Within LAK ΔSCF on r2SCAN geometries, an O atom (neighbours Ga at 1.94 Å (which has 5 O), Zn at 2.04 Å (4 O), Zn at 2.13 Å (4 O), In at 2.16 Å (4 O); 2.65 Å from the defect) at an O vacancy (charge 0; the missing O was bonded to 3 In and 1 Zn; nearest metals In at 1.8 Å, In at 2.0 Å, Zn at 2.1 Å, In at 2.6 Å and Ga at 3.3 Å) in amorphous In-Ga-Zn-O (In:Ga:Zn = 2:1:1) (remark: not checked against measurements; a learned potential made the glass) is found to have an O 1s XPS binding energy shift vs. the mean over O atoms in the defect-free film of 0.22 eV.